Calculated properties

Calculations on the etch step (*O)2SiF2 + H2O(g) → (*O)SiF2(OH) + *OH (H2O breaking the Si-O back bond; once the site has reacted with 1 HF) on a-SiO2 with 4.1 F atoms/nm² (at the silicon atom that originally has 1.56 and 1.57 Å Si-F bonds and 1.60 and 1.60 Å Si-O bonds, losing the 1.60 Å bond, 1.45 nm² per cell) with HSE06-D3(BJ)//r2SCAN+rVV10 with a CCSD(T) cluster correction (remark: r2SCAN+rVV10 missed its lab check on barriers; one patch of a glass that a learned potential made; one site of one small amorphous model; the surface is metastable, as it has a lower form) yield an activation energy from the adsorbed state of 1.33 eV, a TS energy relative to isolated reactants of 0.94 eV and a backward barrier of 1.24 eV.

With ωB97M-V//r2SCAN+rVV10, we obtain for the reaction Ge-H* + Ti(OiPr)4 → Ge-OiPr* + TiH(OiPr)3 (ligand's swap with surface hydrogen) on Ge(100)-(2×1)-H with singly H-terminated dimer atoms (surface supercell of 1.28 nm²) (remark: not checked against measurements; crowded by its periodic images) an activation energy from the adsorbed state of 1.33 eV, an ETS relative to separated reactants of 0.40 eV and an activation energy of the reverse reaction starting from the adsorbed products of 0.28 eV.

With HSE06-D3(BJ)//r2SCAN+rVV10, we obtain for the etch step Cl2(g) → Cl (held as an anion, near the surface but with no covalent bond to it) + Cl (on the site's own Si and its neighbour Si), with the surface's Si-Si (the named bond) parted (the first reaction of Cl2 near the Si-Si dimer bond of (*Si)2(*SiCl)SiCl; biaxially strained by -2%) on Cl/Si(100)-(2×1) with Cl-Si-Si-Cl dimers (in-plane cell area of 1.14 nm²) (remark: r2SCAN+rVV10 missed its lab check on barriers; another bond may react more easily) an activation energy from the adsorbed state of 0.89 eV, a TS energy relative to isolated reactants of 0.71 eV, a backward barrier of 0.55 eV and an overall activation barrier ΔE‡ (largest uphill difference between any state and a subsequent one) of 0.89 eV.

Calculations on the etch step (*N)2SiF2 + HF(g) + NH3(g) → (*N)SiF3 + *NH + NH3(g) (HF breaking the Si-N back bond, with NH3 as the proton's relay; once the site has reacted with 1 HF; the site also has a dative bond to *NH2) on (0001) surface of β-Si3N4 with 6.0 NH2 nm⁻² and 6.0 NH nm⁻² (cell area 1.50 nm²) with ωB97M-V//r2SCAN+rVV10 (remark: r2SCAN+rVV10 missed its lab check on barriers) yield an activation energy from the adsorbed state of 1.43 eV, a transition state energy with respect to the separated reactants of 0.13 eV and an Ea,rev (from the adsorbed products) of 1.21 eV.